{"compound": "GaFe3N4", "space_group": "I-42m, tetragonal", "method": "HSE06", "calculated least direct gap [eV]": 2.40}
{"compound": "Mn2Ir", "space_group": "I4/mmm", "system": "(101) surface", "method": "r²SCAN", "surface energy [J/m2]": 2.5}
{"compound": "MnNiO2", "space_group": "Pnnm, orthorhombic", "method": "r2SCAN+U", "magnetic moment [μB/atom]": 0.0}
{"compound": "MnCa2BaPHF4", "space_group": "R3m, rhombohedral", "method": "r²SCAN", "density [g/cm³]": 3.82, "energy above competing phases [meV/atom]": 105, "cohesive energy [eV/atom]": 4.67}
{"compound": "CsTl2Fe3O6", "space_group": "P321", "method": "r2SCAN+rVV10", "volume [Å³/atom]": 17}
{"compound": "Fe3Y2CaC6", "space_group": "Amm2, orthorhombic", "method": "r²SCAN", "largest atomic moment [μB]": 1.75, "magnetisation [T]": 0.00, "size of the spin polarisation at Fermi level [%]": 0.00, "lead of parallel spins over the best other order [meV per magnetic atom]": -6.5}
{"compound": "Ir2Sc2FeNa3O9", "space_group": "R3m, rhombohedral", "method": "r²SCAN", "volume [Å³/atom]": 11}
{"compound": "ZnFe3Nb2", "space_group": "P63/mmc, hexagonal", "method": "r²SCAN", "density [g/cm³]": 8.42, "energy above competing phases [meV/atom]": 22, "cohesive energy [eV/atom]": 4.78, "states at Fermi level [per eV per atom]": 0.84}
{"compound": "lithium tetraiodoindate (LiInI4)", "space_group": "P21/c, monoclinic", "system": "(10-2) surface plane", "method": "r2SCAN+rVV10", "surface energy [J/m2]": 0.1}
{"compound": "ordered Cs2SbI0.5Br0.5Cl5", "space_group": "Cmmm, orthorhombic", "system": "gap: HSE06, wavelength: 1550, thickness: 500", "method": "an independent-particle absorption spectrum (r2SCAN, shifted to HSE06's gap)", "calculated height of the onset of absorption above the band gap [eV]": 0.31, "birefringence at 1550 nm": 2.769}
{"compound": "IrO3F", "space_group": "Imma, orthorhombic", "method": "r2SCAN+rVV10", "volume [Å³/atom]": 13}
{"compound": "LiMgH3", "space_group": "Pmma", "method": "r²SCAN", "density [g/cm³]": 1.17, "cohesive energy [eV/atom]": 2.37}